CdZn3S4 [No. 25]; PET-OMat-S+D3(BJ) (machine-learned potential); mean lattice thermal conductivity at 300 K 13.77 W/(m K); mean lattice thermal conductivity at 300 K with a single isotope of each element 14.64 W/(m K)
L12 TiPd3, [111] axis strained uniaxially by +3%; LAK (remark: doubtful: the average over energy may be far from the value at the Fermi level itself, and can even change the other way); density of states within about 0.2 eV of the Fermi level 0.658 states/eV per atom; mean Fermi velocity 2.030 10⁵ m/s
Cu2Ag2SnSb [P4mm]; LDA; energy of formation 0.09 eV per atom
KNaMg2Ge4O10F2 [No. 12]; SevenNet-l3i5 (machine-learned potential); shear modulus (Hill average) 22.00 GPa; Young's modulus (Hill average) 56.26 GPa; Poisson's ratio (Hill average) 0.279; longitudinal speed of sound in a polycrystal 4.515 km/s; transverse speed of sound in a polycrystal 2.502 km/s; elastic Debye temperature 343.0 K
LiAgPb2Br6 [R3]; TASK; mean electron mass 1.16 electron masses
Hf2ZrGa3Al6 [No. 69], biaxially strained by +0.8% in the (001) plane; r2SCAN+SOC; volume 17.4 Å³ per atom
BaCaZnAs2 [No. 36]; r2SCAN; volume 26.7 Å³ per atom
MnVCo6Si4 [No. 12]; r2SCAN; energy of formation -0.41 eV per atom
LiSr2AgO4 [No. 123]; PBEsol; lowest optical phonon at the zone centre (negative if imaginary) 100.4 cm⁻¹
YInSc2Al2N6 [No. 8], [001], [010] shear strain component = +1.5%; r2SCAN; static permittivity 42.9
CdCoOS [P4/nmm]; HSE06 (remark: doubtful); volume 16.6 Å³ per atom
InAlS2 [No. 15], fixed InAlSe2 cell; HSE06; calculated band gap 1.26 eV